Within PBEsol ΔSCF on r2SCAN+rVV10 geometries, a W atom (in Cl3HSW; bonded to 3 Cl and S, and to O of the surface) of the adsorbed product of the step O-WCl4* + H2S → O-WCl3(SH)* + HCl (earlier: WCl5 binds at O-H and loses Cl as HCl) on α-cristobalite SiO$_{2}$(101) surface with 4.9 single silanol groups per nm² (adsorbate coverage of 0.61 per nm²) (remark: not checked against measurements; the product may have lower forms; about the mean of a spin-split line; less sure for a transition metal in a compound) is found to have a core-level W 4f7/2 binding-energy shift (relative to W bonded to 6 F in gaseous WF6) of -4.49 eV.
Within rev-vdW-DF2, the reaction AlCpCl2* → AlCl2* + (Cp)* on Al/Cu-terminated θ-CuAl2(101) (remark: this method missed its lab check) is found to have an activation barrier from the adsorbed reactant of 0.57 eV and an energy of the transition state relative to the gas-phase reactant of -1.10 eV.
The H$_\text{i}$–Ca$_\text{Ga}$ center in β-Ga$_{2}$O$_{3}$ [No. 12] (Ga site, CN = 6 (O), d$_{avg}$ = 2.00 Å, M = 1 μB (q = +1), 0 μB (q = 0)) was studied in DD-r2SCAN (remark: such values missed their lab check), where its vertical emission energy if radiative (electron capture at charge +1) equals 2.82 eV and its vertical photoionization energy (electron release from charge 0) equals 5.49 eV.
Within harmonic transition-state theory on optB88-vdW//rev-vdW-DF2, MoCl$_{4}$* + Al* → MoCl$_{3}$* + AlCl* on Mo(321) (5.4 Al/nm² precoverage) (slab cell with a surface area of 1.11 nm²) (remark: the same calculation in rev-vdW-DF2 missed its lab check on clean surfaces' barriers; it may split as it lands; only an estimate, as no saddle converged; may be too fast, as any rise to the separated fragments isn't counted) is found to have a log10 of the forward rate constant in s⁻¹ (200 °C, per site at unit coverages) of 6.2, a log10 of the forward rate constant in s⁻¹ (300 °C, per site at unit coverages) of 7.4 and a log10 of the forward rate constant in s⁻¹ (400 °C, per site at unit coverages) of 8.3.
An O atom (neighbours Zn at 1.98 Å (which has 5 O), Zn at 1.99 Å (4 O), Zn at 2.04 Å (4 O), In at 2.05 Å (5 O)) in amorphous InGaZnO4 of low density (5.53 g/cm³) (defect-free, quenched sample 8, 1 eV broadening, energy scale calibrated to ZnO's measured peak) was studied in r2SCAN with half a core hole (remark: such values missed their lab check; a learned potential made the glass), where its onset of the O K-edge absorption (where the cross-section reaches 0.25 Mb) equals 531.35 eV, its centroid of the O K-edge absorption (over 528 to 548 eV) equals 538.80 eV, its peak energy of the O K-edge absorption (1st of 3 peaks) equals 536.6 eV, its peak energy of the O K-edge absorption (2nd of 3 peaks) equals 538.5 eV and its peak energy of the O K-edge absorption (3rd of 3 peaks) equals 544.0 eV.
Within r2SCAN meta-GGA, an O atom (bonded to 4 Zn at 1.89 to 2.18 Å) in a-GaZnO (Ga:Zn = 1:5) (no defects, quench #4) (remark: such values missed their lab check; a learned potential made the glass) is found to have a quadrupole coupling C_Q of ¹⁷O of 2.40 MHz and a field-gradient asymmetry η of 0.89.
An ordered monolayer of the phosphonic acid C2H7O3P (R-PO(OH)2 → RPO3H* + ½ H2, R = ethyl) on clean Ni(111) was studied in r2SCAN+rVV10 on rev-vdW-DF2 geometries (remark: not checked against measurements; a small difference, which magnifies errors), where its reaction energy per added molecule (on going from 3.21 to 3.85 per nm², negative if favourable) equals -1.9 eV and its reaction energy per added molecule (on going from 3.85 to 4.81 per nm², negative if favourable) equals -2.2 eV.
Within optB88-vdW//rev-vdW-DF2, Ru(acac)3* -> Ru(CH$_{3}$C(O)CHC(CH$_{2}$)O)(acac)2* + H* on Ru(0001), C$_{2}$H$_{5}$ precoverage 3.1 per nm² (1.59 nm² cell, acac: acetylacetonate) (remark: the same calculation in rev-vdW-DF2 missed its lab check on clean surfaces' barriers; any barrier to entering the layer is left out) is found to have an energy of the transition state relative to the gas-phase reactant of -2.35 eV.
Decohesion at a (111) layer of calcium atoms substituting for rhodium in Rh [No. 225] (Γ_Ca = 4.0 nm⁻² (1 per 4 primitive 2D cells), cell charge q = 0, cut between atomic planes spaced by 2.19 Å, post-cleavage state with Ca on the geometry-optimized surface) was studied in r2SCAN meta-GGA (remark: r2SCAN probably overstates the clean faces' magnetism), where its Bader charge of Ca equals 1.34 e, its shortest Ca-Rh distance equals 2.894 Å and its height of Ca above the outermost host atom equals 1.07 Å.
amorphous Ti$_{60}$Si$_{15}$C$_{25}$ (a-Ti$_{60}$Si$_{15}$C$_{25}$) (quenched from the melt) was studied in LDA on PBEsol geometries (remark: some light atoms bonded to each other; a learned potential made the glass), where its density of states at the Fermi level equals 0.73 states/(eV atom).
gaseous LaCl2(SMe) (name: dichloro(methanethiolato)lanthanum) was studied in binary-encounter-Bethe (BEB) theory on G0W0 levels//ωB97X-D3(BJ) (remark: not checked against measurements), where its total electron-impact ionization cross section at 70 eV equals 19.9 Å², its total electron-impact ionization cross section at 100 eV equals 18.8 Å², its total electron-impact ionization cross section at 200 eV equals 14.3 Å², its total electron-impact ionization cross section at 500 eV equals 8.06 Å² and its total electron-impact ionization cross section at 1000 eV equals 4.80 Å².
Within rev-vdW-DF2, adsorbed CHC on Al/Cu-terminated η2-CuAl(001), axes b < c < a (slab cell with a surface area of 1.23 nm²) (remark: the surface itself rearranges; at best metastable in rev-vdW-DF2; may be far too high, as forms that rebuild the surface were set aside) is found to have a work function (12.2 per nm²) of 3.34 eV and a mean Bader charge per adsorbate (12.2 per nm²) of -1.14 e.
A surface O atom (bonded to H and 2 La; donating an H bond to O; 0.1 Å above the adsorbate-free surface's top heavy atom) beside the adsorbed product of the step O-Zr(NEtMe)3* + H2O → O-Zr(NEtMe)2(OH)* + HNEtMe (earlier: Zr(NEtMe)4 binds at O-H and loses NEtMe as HNEtMe) on hydroxylated hexagonal La2O3(0001), with 10.0 OH per nm² (coverage 0.83 per nm²) was studied in r2SCAN on r2SCAN+rVV10 geometries (remark: one of several forms of this termination; the surface is metastable, as it has a lower form; the product may have lower forms; a little less sure, as it converged slowly), where its Bader charge of O (with the core hole, counting its charge) equals -0.84 e.
the reaction MoCl5* → MoCl4* + Cl* on Si-terminated tetragonal MoSi2(112) precovered with 4.8 Cl per nm² (1.24 nm² cell) was studied in harmonic transition-state theory on rev-vdW-DF2 (remark: this method missed its lab check on clean surfaces' barriers; the surface itself rearranges; the layer rearranges into a higher form than its reference, and a lower one may exist; it may split as it lands; may be too fast, as any rise to the separated fragments isn't counted), where its log10 of the forward rate constant in s⁻¹ (200 °C) equals 7.0, its log10 of the forward rate constant in s⁻¹ (300 °C) equals 8.0 and its log10 of the forward rate constant in s⁻¹ (400 °C) equals 8.8.
Within PBEsol at r2SCAN's lattice, the Zn$_\text{i}$–N$_\text{O}$ center in wurtzite ZnO [No. 186] (charge +1, C1 symmetry, local vibrational mode: the 3rd highest of 3 found about its light atoms, mostly of atoms other than the defect's N, in a phonon gap) (remark: its lab check passed, but had no case like this) is found to have a harmonic wavenumber of 277 cm-1.
Within r2SCAN with HSE06 band edges, Gd on Ta's site in Ta3N5 [Cmcm] (on the 4c site with 6 N neighbours at a mean 2.08 Å) (remark: such peaks were too low in GaN) is found to have an emission peak if radiative (electron capture at charge +2) of 0.80 eV.
Within HISS, H interstitial near the Al$_{2}$O$_{3}$–Ge(001) interface (1.8 Å into the amorphous Al2O3 from interface 1, the upper (001) face of Ge against Al2O3, bonded to 1 O at charge +1, bonded to 1 O at charge -1, Fermi level at the VBM of Ge, against H2 molecules) (remark: one site in one model; the H stays a proton, with its electrons on the stack's own atoms; not checked against measurements) is found to have a formation energy (charge -1) of 0.42 eV.
H$_{3}$O⁺-mediated Ge–Si bond hydrolysis in Ge(OH)$_{3}$–SiH$_{3}$ (SiGe cluster model) in aqueous solution (dissociative route in 1 M etchant with 3 extra explicit solvent waters) was studied in ωB97M-V/SMD//B3LYP-D4 (remark: this method missed its lab check; no saddle was found, so a constrained structure stands in for it; probably too high, as the hydronium must stay beside the bond), where its electronic energy of the second transition state relative to the separated reactants (Ge-O forms and H transfer) equals 129.1 kJ/mol.
transgranular (lattice) diffusion of Mg in fcc Al was studied in r2SCAN meta-GGA (remark: this method missed its lab check), where its activation energy including any defect formation equals 1.44 eV.
A C atom (in C5HF4O2; bonded to 2 C and O) of reacted hexafluoroacetylacetone (enol) (split into C5HF4O2 (on Ti), 2 × F (on Ti) and H (on Ti)) on clean Ti(0001) (adsorbate coverage of 0.84 per nm²) was studied in r2SCAN ΔSCF on r2SCAN+rVV10 geometries (remark: its lab check passed, but had no case like this; other products may be lower), where its core-level C 1s binding energy (from the Fermi level, calibrated to one measured line) equals 286.55 eV.
The v$_\text{O}$–Sr$_\text{Hf}$ center in ferroelectric orthorhombic HfO$_{2}$ (charge +1, spin 1/2, on the O site with 3 Hf at a mean 2.10 Å, about C1 symmetry, nucleus: Hf with 7 O at 2.05 to 2.26 Å, 2.08 Å from the atom with the most spin) was studied in DD-PBE0 on HSE06 geometries (remark: this charge is never the stable one; the electron may be partly the host's own; the isotropic part lacks core polarization), where its isotropic ¹⁷⁷Hf hyperfine coupling a equals -21.2 MHz and its axial ¹⁷⁷Hf hyperfine coupling b (A∥ = a + 2b) equals -0.63 MHz.
Ge diffusion by exchange with a vacancy in RuSi [No. 221] (on the Ru sublattice, in a pair with one Ru vacancy) was studied in RPBE on r2SCAN geometries (remark: the same calculation in r2SCAN missed its lab check; may not be converged with the cell's size; an upper bound), where its activation energy of diffusion at a fixed vacancy concentration equals 2.51 eV.
Within r2SCAN on HSE06 geometries, the N$_\text{O}$–Mg$_\text{Zr}$ center in baddeleyite (ZrO$_{2}$) (charge +2, spin 1/2, on the O site with 3 Zr at a mean 2.09 Å, about C1 symmetry, nucleus: O with 1 N at 1.36 Å and 2 Zr at 2.17 to 2.28 Å, 1.36 Å from the atom with the most spin) is found to have a quadrupole coupling eQVzz/h of ¹⁷O of -11.5 MHz and a net spin on the atom (in its Voronoi cell) of 0.130 electrons.
Within rev-vdW-DF2, EtSH adsorbed on bare WC(0001), ending in W (coverage 1.14 per nm², reacted: split into C2H5S (on W) and H (on W), 1 S-H bond opened) (remark: the same calculation in r2SCAN+rVV10 missed its lab check; other products may be lower) is found to have a reactive adsorption energy from the gas (negative if exothermic) of -3.61 eV.
An O atom (bonded to 1 In and 2 Zn at 1.92 to 2.05 Å) in amorphous In-Ga-Zn-O (In:Ga:Zn = 2:1:2) (no defects, quench #7) was studied in r2SCAN meta-GGA (remark: such values missed their lab check; a learned potential made the glass), where its quadrupole coupling C_Q of ¹⁷O equals 5.08 MHz and its field-gradient asymmetry η equals 0.84.
Within rev-vdW-DF2//r2SCAN+rVV10, the reaction Hf* + F* + Ga(NMe2)3(g) → Hf(NMe2)* + GaF(NMe2)2(g) at the added Hf atom (originally bonded to 6 F) on HfF$_{4}$(100) plus one HfF$_{4}$ unit (1.52 nm² slab cell) (remark: not checked against measurements) is found to have a reaction energy of the ligand's uptake of 0.07 eV.
gas-phase abstraction from SiH$_{2}$I$_{2}$ by CF$_{3}$ to form SiHI$_{2}$ and CHF$_{3}$ was studied in CCSD(T)//ωB97X-D3(BJ) (remark: the same calculation in ωB97M-V missed its lab check on activation energies; its basis overbinds saddles with such heavy atoms, so the barrier is probably too low), where its activation enthalpy at 298 K (from separated reactants, doublet path) equals 16.7 kJ/mol.
a Si dangling bond (backed by two Si and one Ge) near the interface of HfO2/SiO2 on Si0.5Ge0.5(001) strained to Si (0.5 Å into the Si0.5Ge0.5 from interface 1, the upper (001) face of Si0.5Ge0.5 against SiO2, total charge +1, reaction: Si-H → bare Si + H in a nearby bond) was studied in HISS + transition-state theory with a kT/h prefactor (remark: one path at one site in one model; the products have a lower arrangement; a carrier stays in the bands, so the reacting atoms have another charge; the same calculation in HSE06 missed its lab check), where its log10 of the zero-point-corrected reverse rate per second (at 125 °C) equals 4.5 and its log10 of the zero-point-corrected reverse rate per second (at 400 °C) equals 8.1.
Within RPBE on r2SCAN geometries, a struck F lattice atom in AlF$_{3}$ (α-AlF$_{3}$ lattice, atom bound to 2 Al, 176-atom simulation cell, 0 K, knock-on along [0.7 0.3 -1 0.95], 28° from the nearest bond direction, trajectory line passing 0.8 Å from the F atom 5.0 Å in front, single simulation with 42.8 eV given to the recoil) (remark: not checked against measurements) is found to have a potential energy over the perfect crystal's (at the trajectory's highest frame) of 27.00 eV.
Within DFT (PBEsol), the band of the scissor of AsH2 bonded to Ge (one mode per cell) at the reacting site after the step AsH3(g) → AsH2* + H* (at the two atoms of one dimer (bare Ge and bare Ge)) on clean Si(001)-2×1, with its top two layers of Ge (2.4 nm² cell) (remark: the product may have lower forms) is found to have a harmonic wavenumber of 926 cm-1.
Within r2SCAN meta-GGA, Br trapped at a vacancy in Ta [Im-3m] (remark: not checked against measurements) is found to have a log10 of the vacancies per host atom needed to trap half of the Br (100 °C) of -66.4, a log10 of the vacancies per host atom needed to trap half of the Br (400 °C) of -37.6 and a log10 of the vacancies per host atom needed to trap half of the Br (800 °C) of -24.3.
Within rev-vdW-DF2, the AlH–Cl bond-breaking step AlHCl* → AlH* + Cl* on Al-terminated D023-ZrAl$_{3}$(110) is found to have a Al-Cl distance in the transition state (breaking bond) of 3.10 Å, a magnitude of the transition state's imaginary frequency (rigid slab) of 72 cm-1, a net Bader charge on the adsorbate in the transition state of -0.88 e and a zero-point correction to the forward barrier of -0.04 eV.